First-principles data

formula & system & functional & remark & result \\
\hline
clean (111) facet of Rh & reaction Ru(EtCp)2 → C14H17Ru* + H* (by C-H scission; Ru(EtCp)2 = bis(ethylcyclopentadienyl)ruthenium) at a full inhibitor layer of (dimethylamino)trimethylsilane (bound by SiMe3(NMe2) → SiC5H14N* + ½ H2; 2.0 per nm²), less one molecule per cell,, surface cell area 0.99 nm², p = 10 Pa & transition-state theory on r2SCAN+rVV10 & not checked against measurements; r2SCAN+rVV10's magnetism here may be an artefact; with estimated vibrations & decadic logarithm of the reverse reaction rate constant, k in s⁻¹, at 250 °C 5.7; log10 of the reactive uptake coefficient at 250 °C -0.1 \\
clean (110) facet of W & reaction Y(MeCp)3 → C18H20Y* + H* (by C-H scission; Y(MeCp)3 = tris(methylcyclopentadienyl)yttrium) at a full inhibitor layer of aniline (bound by aniline → C6H6N* + ½ H2; 2.7 per nm²), less one molecule per cell,, slab cell with a surface area of 1.48 nm² & rev-vdW-DF2//r2SCAN+rVV10 & not checked against measurements; an unconfirmed saddle & transition-state energy referenced to the reactants at infinite separation -0.74 eV; activation energy E$_{a}$ referenced to the adsorbed state 0.57 eV; transition-state energy difference between the inhibited and uninhibited surfaces (inhibited − uninhibited, each at its best site) 2.46 eV \\
hydroxylated monoclinic ZrO2(-111), with 4.5 bridging OH per nm² & reaction Ru(acac)2(CO)2 → Ru(acac)(CO)2* + acac* (Ru(acac)2(CO)2 = bis(acetylacetonato)dicarbonylruthenium), 1.33 nm² cell & rev-vdW-DF2//r2SCAN+rVV10 & not checked against measurements & reaction energy to the adsorbed products relative to the separated reactants (annealed surface) -1.65 eV \\
non-crystalline HfO$_{2}$ with an areal fluorine density of 6.7 atoms nm⁻² & reaction Ru(tmm)(CO)3 → Ru(tmm)(CO)2* + CO (Ru(tmm)(CO)3 = tricarbonyl(trimethylenemethane)ruthenium) at a full inhibitor layer of aniline (bound by aniline → aniline*; 3.3 per nm²), surface cell area 1.19 nm², p = 10 Pa & transition-state theory on HSE06-D3(BJ)//r2SCAN+rVV10 & not checked against measurements; from a constrained structure, not a true saddle; one patch of a glass that a learned potential made; the slab has a lower form; with estimated vibrations & Arrhenius activation energy of the reaction from the adsorbed state at 250 °C 2.58 eV; base-10 logarithm of the unimolecular rate constant from the adsorbed state in s⁻¹ at 250 °C -12.2; decadic logarithm of the reverse reaction rate constant, k in s⁻¹, at 250 °C 6.3; log10 of the reactive uptake coefficient at 250 °C -24.8 \\
a-WO$_{3}$ (4.1 OH nm⁻²), modelling the native oxide of tungsten, bearing the surface product of O-H* + MoOF$_{4}$ → O-MoOF$_{3}$* + HF & H2 adsorbed, slab cell with a surface area of 1.46 nm² & transition-state theory on ωB97M-V//r2SCAN+rVV10 & not checked against measurements; one patch of a glass that a learned potential made; the precursor's own reaction is doubtful & log10 k$_{des}$ (k$_{des}$ in s⁻¹) for desorption of the intact molecule at 350 °C 13.0; log10 k$_{des}$ (k$_{des}$ in s⁻¹) for desorption of the intact molecule at 450 °C 12.9 \\
Si(100)-(2×1), with one H on each dimer atom, carrying the product of RuO4 → RuO3* + O* (with further changes of bonds, opening one of the surface's Si-Si bonds, with one of its O inserted into a bond of the surface) & reaction RuO(μ-O)2* + H2 → RuH(OH)(μ-O)2*, slab cell with a surface area of 1.18 nm² & rev-vdW-DF2//r2SCAN+rVV10 & not checked against measurements; its electronic state is in doubt; the precursor's own reaction is doubtful; the reference surface relaxed to a lower form; the surface rearranged as it relaxed & activation energy E$_{a}$ referenced to the adsorbed state 0.22 eV; transition-state energy referenced to the reactants at infinite separation 0.15 eV; greatest barrier out of a local minimum on the reaction path 1.20 eV \\
clean (111) facet of Cu & RuO4 adsorbed on a full inhibitor layer of thiophene (bound by thiophene → C4H3S* + ½ H2; 4.7 per nm²), slab cell with a surface area of 1.48 nm² & optB88-vdW//r2SCAN+rVV10 & not checked against measurements; it binds more strongly between the inhibitors; the adsorbed precursor is ionized, so this holds only at about one per cell & adsorption energy of the intact molecule, negative when bound -0.95 eV \\
(2×1)-reconstructed Si$_{0.5}$Ge$_{0.5}$(100) with each dimer atom capped by one H & reaction PH2(tBu) → PH(tBu)* + H* (PH2(tBu) = (tert-butyl)phosphine), surface cell area 1.22 nm², p = 10 Pa & transition-state theory on HSE06-D3(BJ)//r2SCAN+rVV10 & r2SCAN+rVV10 missed its lab check on sticking probabilities; one random arrangement of the alloy; the product can fall back, so it assumes a further step that takes 1 s & log10 of net reaction events per site per second at 150 °C, disregarding competing reactions -7.0; log10 of net reaction events per site per second at 250 °C, disregarding competing reactions -8.2; log10 of net reaction events per site per second at 350 °C, disregarding competing reactions -9.0; log10 of net reaction events per site per second at 450 °C, disregarding competing reactions -9.6 \\
bare TiN(100) & reaction Mn(iPr-amd)2 → Mn(iPr-amd)* + iPr-amd* (Mn(iPr-amd)2 = bis(N,N'-diisopropylacetamidinato)manganese) at a full inhibitor layer of aniline (bound by aniline → C6H6N* + ½ H2; 4.5 per nm²), 1.78 nm² cell & r2SCAN+rVV10 & not checked against measurements; a structure isn't fully relaxed; a surface atom is drawn up, over an unknown barrier; from a constrained structure, not a true saddle & transition-state energy referenced to the reactants at infinite separation 6.71 eV; activation energy E$_{a}$ referenced to the adsorbed state 7.43 eV; transition-state energy difference between the inhibited and uninhibited surfaces (inhibited − uninhibited, each at its best site) 8.20 eV \\
Mo(110) surface covered by half a monolayer of oxygen on triply coordinated sites in a (2×1) pattern & reaction HfCl4 → HfCl3* + Cl* at a full inhibitor layer of (dimethylamino)trimethylsilane (bound by SiMe3(NMe2) → SiC3H9* + C2H6N*; 1.1 per nm²), less one molecule per cell,, slab cell with a surface area of 1.82 nm² & rev-vdW-DF2//r2SCAN+rVV10 & not checked against measurements & reaction energy from the separated reactants to the adsorbed products -2.42 eV \\
amorphous Al2O3 with 7.2 OH per nm² & reaction O-H* + MoO2Cl2 → O-MoO2Cl* + HCl at a full inhibitor layer of pinacolborane (bound by HBpin + H* → BC6H12O2* + H2; 2.7 per nm²), less one molecule per cell,, 1.11 nm² cell, gas at 10 Pa & transition-state theory on ωB97M-V//r2SCAN+rVV10 & not checked against measurements; one patch of a glass that a learned potential made; other bonds change too; the slab has a lower form; with estimated vibrations & decadic logarithm of the reverse reaction rate constant, k in s⁻¹, at 400 °C 4.9; activation energy from the local Arrhenius slope for gaseous product desorption at 400 °C 0.71 eV; log10 k in s⁻¹ for the product desorption step at 400 °C 10.8 \\
Cu2O(100) with 5.6 bridging OH per nm² (a model of copper's native oxide), carrying the product of O-H* + Ru(EtCp)(NC4H4) → O-Ru(EtCp)* + pyrrole & reaction Ru(EtCp)* + H2 → RuH(EtCp)* + H* (with that H on an atom that held the fragment), surface cell area 1.43 nm², p = 10 Pa & transition-state theory on optB88-vdW//r2SCAN+rVV10 & not checked against measurements; a lower path may exist; the precursor's own reaction is doubtful; with estimated vibrations & base-10 logarithm of the unimolecular rate constant from the adsorbed state in s⁻¹ at 250 °C 1.0 \\
amorphous SiO$_{2}$ with 4.1 OH per 100 Å² of surface & reaction CoCp(CO)2 → Co(C5H5)(CO)* + CO (CoCp(CO)2 = dicarbonyl(cyclopentadienyl)cobalt) at a full inhibitor layer of bis(dimethylamino)dimethylsilane (bound by SiMe2(NMe2)2 + H* → SiC4H12N* + C2H7N; 2.1 per nm²), less one molecule per cell,, slab cell with a surface area of 1.45 nm² & rev-vdW-DF2//r2SCAN+rVV10 & not checked against measurements; one patch of a glass that a learned potential made; the reference layer relaxed to a lower form; the slab has a lower form & transition-state energy referenced to the reactants at infinite separation 1.63 eV; activation energy E$_{a}$ referenced to the adsorbed state 2.23 eV; transition-state energy difference between the inhibited and uninhibited surfaces (inhibited − uninhibited, each at its best site) 0.22 eV; reaction energy from the separated reactants to the adsorbed products 1.59 eV; reaction energy to the fully separated products, referenced to the separated reactants 1.79 eV \\
clean (0001) facet of Ru & reaction CCTBA → C12H9Co2O6* + H* (by C-H scission; CCTBA = dicobalt hexacarbonyl tert-butylacetylene) at a full inhibitor layer of butanethiol (bound by BuSH → C4H9S* + ½ H2; 5.7 per nm²), less one molecule per cell,, slab cell with a surface area of 1.57 nm² & r2SCAN+rVV10 & - & atoms-in-molecules (AIM) charge of the reacting Ru atom at the transition state 0.07 e; atoms-in-molecules (AIM) charge of the reacting C atom at the transition state -0.16 e; atoms-in-molecules (AIM) charge of the reacting H atom at the transition state -0.05 e \\
amorphous Si3N4 with 4.3 NH2 and 4.3 NH per nm² & reaction [C6H5O]* + Hf(NMe2)4 → NMe2* + [C6H5O]Hf(NMe2)3 (Hf(NMe2)4 = tetrakis(dimethylamido)hafnium) at a full inhibitor layer of phenol (bound by phenol → C6H5O* + H*; 1.7 per nm²), less one molecule per cell,, 1.16 nm² cell & ωB97M-V//r2SCAN+rVV10 & not checked against measurements; its edge-sharing tetrahedra may be unusually reactive; one patch of a glass that a learned potential made; the slab has a lower form & reaction energy from the separated reactants to the adsorbed products -1.54 eV; reaction energy to the fully separated products, referenced to the separated reactants -0.12 eV \\
wurtzite ZnO(0001) surface hydroxylated with 5.6 OH/nm² at bridging sites & reaction O-H* + Ru(EtCp)2 → O-Ru(EtCp)* + EtCpH (Ru(EtCp)2 = bis(ethylcyclopentadienyl)ruthenium), surface cell area 1.08 nm², p = 10 Pa & transition-state theory on r2SCAN+rVV10 & not checked against measurements; the polar slab has an unscreened field & activation energy from the local Arrhenius slope for gaseous product desorption at 250 °C 1.10 eV; base-10 logarithm of the Arrhenius A factor for release of the gaseous product from the surface, in s⁻¹, at 250 °C 18.7; log10 k in s⁻¹ for the product desorption step at 250 °C 8.1 \\
clean (111) facet of Ir & bis(ethylcyclopentadienyl)ruthenium adsorbed on a full inhibitor layer of (dimethylamino)trimethylsilane (bound by SiMe3(NMe2) → SiC5H14N* + ½ H2; 1.9 per nm²), slab cell with a surface area of 1.59 nm² & r2SCAN+rVV10 & - & minimum interatomic distance between C of the adsorbed molecule and H of the inhibitor layer 2.46 Å; z(Ru, precursor) − z(top heavy atom, undisturbed layer) 1.0 Å; total Bader charge of the adsorbed molecule 0.00 e \\
amorphous MoO$_{3}$ with 4.1 OH/nm² (model of the native oxide on Mo) & reaction O-H* + HfCl4 → O-HfCl3* + HCl at a full inhibitor layer of ethanol (bound by EtOH + OH* → C2H5O* + H2O; 3.4 per nm²), less one molecule per cell,, slab cell with a surface area of 1.46 nm² & rev-vdW-DF2//r2SCAN+rVV10 & not checked against measurements; from a constrained structure, not a true saddle; one patch of a glass that a learned potential made; the products lie above the transition state & transition-state energy referenced to the reactants at infinite separation -0.46 eV; transition-state energy difference between the inhibited and uninhibited surfaces (inhibited − uninhibited, each at its best site) 0.03 eV \\
clean β-Mo$_{2}$N-type tetragonal W$_{2}$N(001) & reaction Ru(EtCp)2 → C14H17Ru* + H* (by C-H scission, with the H going to the surface's N; Ru(EtCp)2 = bis(ethylcyclopentadienyl)ruthenium), slab cell with a surface area of 1.46 nm² & r2SCAN+rVV10 & crowded by its periodic images; the slab has a lower form & d$_{TS}$(H–N) of the bond formed in the reaction 1.16 Å; d$_{TS}$(C–H) of the bond cleaved in the reaction 1.66 Å; lower limit on the imaginary-mode wavenumber at the TS 664 1/cm \\
2×1-reconstructed Ge(100) with both atoms of each dimer terminated by one H apiece & reaction Ge-H* + MoCl5 → Ge-MoCl4* + HCl, surface cell area 1.28 nm², p = 10 Pa & transition-state theory on rev-vdW-DF2//r2SCAN+rVV10 & this method missed its lab check on sticking probabilities; an electron probably moves on adsorption & Arrhenius activation energy of the reaction from the adsorbed state at 250 °C 0.48 eV; base-10 logarithm of the unimolecular rate constant from the adsorbed state in s⁻¹ at 250 °C 8.6 \\
pair of bare Ru(0001) and, as its reference, amorphous TiO$_{2}$ with 4.1 OH/nm² & initial uptake of bis(2,4-dimethylpentadienyl)ruthenium with no inhibitor, partial pressure of the precursor: 10 Pa & transition-state theory on r2SCAN+rVV10 (no better than guessing on published processes) & this method missed its lab check on sticking probabilities; first steps on ideal surfaces, not a film's selectivity; one patch of a glass that a learned potential made; the limits are for a further step that takes 1 s or no time; this approach missed its lab check on selectivity; uptake on Ru(0001) may be too high; uptake on TiO2 may be too high & upper bound on log10 of the uptake-rate ratio, Ru(0001) to TiO$_{2}$, at 150 °C 1.6 \\
amorphous InGaZnO$_{4}$ with 6.9 OH per 100 Å² of surface & reaction O-H* + Hf(MeCp)2Me(OMe) → O-Hf(MeCp)2Me* + MeOH (Hf(MeCp)2Me(OMe) = methoxo(methyl)bis(methylcyclopentadienyl)hafnium), surface cell area 1.16 nm², p = 10 Pa & transition-state theory on HSE06-D3(BJ)//r2SCAN+rVV10 & r2SCAN+rVV10 missed its lab check on sticking probabilities; one patch of a glass that a learned potential made; the slab has a lower form; with estimated vibrations & log10 of net reaction events per site per second at 150 °C, disregarding competing reactions 4.1; log10 of net reaction events per site per second at 250 °C, disregarding competing reactions 4.1; log10 of net reaction events per site per second at 350 °C, disregarding competing reactions 3.9; log10 of net reaction events per site per second at 450 °C, disregarding competing reactions 3.1 \\